First-principles data

4H-SiC (space group P63mc), B on Si's site next to Ge on Si's site, 4H polytype, charge 0, spin 1/2, on the hexagonal site of Si and the hexagonal site of Si, about C1 symmetry / DD-PBE0 on HSE06 geometries / net spin magnetization summed over all B sites: 0.02 electrons / net spin magnetization summed over all C sites: 0.91 electrons / net spin magnetization summed over all Ge sites: 0.00 electrons / net spin magnetization summed over all Si sites: 0.07 electrons
Pd in place of one Al atom 2.7 Å below the Al-terminated γ-TiAl(110) surface, indices of the four-atom cell / rev-vdW-DF2 (remark: this method missed its lab check on pure metals) / reaction energy ΔE for host + Pd(s) → Pd-substituted host + Al(s): -0.44 eV / seg. energy (ref. like site at depth 5.5 Å, negative favors this site): -0.09 eV
aqueous-phase attack of the H₂PO₄⁻ ion that cleaves the Si–N bond of Si(NH₂)₂F-N(SiH₃)₂ (a cluster representing silicon nitride), plus 3 explicit H2O, etchant conc. 1 M, proceeding associatively / r²SCAN-D4/SMD//B3LYP-D4 (remark: this method missed its lab check) / relative Gibbs energy of intermediate 3 (adduct, 25 °C, separated reactants = 0): -65.8 kJ/mol / ΔG(INT4) vs. separated reactants (adduct, 25 °C): -30.7 kJ/mol / G(TS5, Si–N cleavage) − G(separated reactants) at 25 °C: -23.4 kJ/mol / relative Gibbs energy of the post-reaction complex (25 °C, separated reactants as zero): -64.9 kJ/mol
manganese diffusion along the (001) Σ5 twist boundary in fcc Cu / RPBE (remark: the same calculation in r2SCAN missed its lab check) / energy of substitutional Mn above the most favourable Mn configuration there: 0.00 eV / energy of the Mn_Cu–V_Cu pair relative to the most stable Mn state there: 0.49 eV
oxygen vacancy (V_O) close to the interface of ZnO(112̄0) with amorphous Al₂O₃, at a depth of 3.5 Å in amorphous Al₂O₃ from interface 2, 3-fold coordinated by Al / HSE06 (remark: one site in one model; one charge is only metastable; not converged with the cell's size; this method missed its lab check; includes rebonding) / ET,vert(0→+1) − EV(ZnO): 1.54 eV / E_relax after vertical transition (0 → +1): 1.68 eV / mass-weighted distortion ΔQ (+1/0): 7.4 amu^½ Å
molybdenum carbide MoC (space group #187), Crᵢ / optB86b-vdW on r²SCAN geometries (remark: not checked against measurements) / solution energy of Cr relative to bulk Cr: 6.33 eV
initially bare monoclinic HfO2(-111), then modified (O replaced by 2 Br: 0.8 per nm²), recoil ejection of HfBr2 from the surface, kick along the outward normal to the group HfBr2 as a whole with ligands that it shared with its neighbours, which has 5 Hf-O and 3 Br-Hf bonds to the surface and whose Hf lies 1.98 Å below the highest atom, 1.31 nm² cell at 0 K, one trajectory after a recoil of 18.18 eV / r²SCAN molecular dynamics / potential energy gain after 172.42 fs: 12.17 eV / potential energy gain after 220.42 fs: 12.27 eV / potential energy gain after 283.32 fs: 12.69 eV
Al-vacancy defect near the interface between Al₂O₃ and Al₀.₂₅Ga₀.₇₅N(0001), 0.8 Å into the Al₀.₂₅Ga₀.₇₅N from interface 1 (Ga-face (0001) Al₀.₂₅Ga₀.₇₅N against Al₂O₃), site bonded to 3 N + 1 O / HSE06 (remark: one site in one model; includes a wider rearrangement of the stack; not converged with the cell's size; this method missed its lab check) / ET,vert(+2→+1) − EV(Al₀.₂₅Ga₀.₇₅N): 3.30 eV / E_relax after vertical transition (+2 → +1): 1.58 eV / ET,vert(+1→+2) − EV(Al₀.₂₅Ga₀.₇₅N): 0.46 eV / E_relax after vertical transition (+1 → +2): 1.26 eV / mass-weighted distortion ΔQ (+2/+1): 2.3 amu^½ Å
Pd2Si (space group P-62m), Fe2P-type structure, in tension along [2-1-10], other stresses relaxed / r2SCAN / minimum eigenvalue of the acoustic tensor at 13.8% tensile strain: 3.9 GPa
α-Al₂O₃ (space group #167), La(Al)–Cl(O) center, charge 0, spin 1/2, about C1 symmetry, nucleus: O with 4 Al at 1.80 to 1.99 Å, 3.34 Å from the atom with the most spin / HSE06 (remark: this charge is never the stable one) / isotropic hyperfine parameter a for ¹⁷O: -177 MHz / A_dip(¹⁷O) (A∥ = A_iso + 2A_dip): -8.68 MHz / quadrupolar coupling constant χ of oxygen-17: 3.41 MHz / nuclear quadrupole coupling asymmetry η: 0.17 / atomic spin population (Voronoi partitioning): 0.101 electrons / net s-electron spin within the atom's projector augmented-wave sphere: 0.018 electrons
the reaction MoF5* → MoF4* + F* on Si-terminated tetragonal MoSi2(112) precovered with 5.6 I per nm², 1.24 nm² cell / harmonic transition-state theory on rev-vdW-DF2 (remark: this method missed its lab check on clean surfaces' barriers; the surface itself rearranges; the layer rearranges into a higher form than its reference, and a lower one may exist; the search may have missed a lower arrangement of the layer; may be too fast, as any rise to the separated fragments isn't counted; further bonds break past the saddle) / log10 k_fwd (s⁻¹) at 200 °C: 6.0 / log10 k_fwd (s⁻¹) at 300 °C: 7.0 / log10 k_fwd (s⁻¹) at 400 °C: 7.6 / base-10 logarithm of the reaction probability per incident gas molecule at 300 °C, if not blocked by the layer: -2.7
the reaction Al(CH3CH(CH2)CH3)(Cp)* → Al(CH3CH(CH2)CH3)* + (Cp)* on Al/Ru-terminated RuAl(110) / RPBE//rev-vdW-DF2 (remark: this method puts whole depositions too far uphill; an adsorbate's ring lies on the surface, and has nearly left its metal) / ΔE_rxn (species adsorbed separately): -0.58 eV